DFT results

| Crystal | Space group | Functional | Remark | E − E(Pc) [meV/atom] |
|---|---|---|---|---|
| BiAg$_3$Se$_4$ | I-42m | WC | doubtful: it includes the strain energy of another functional's geometry | -18.45 |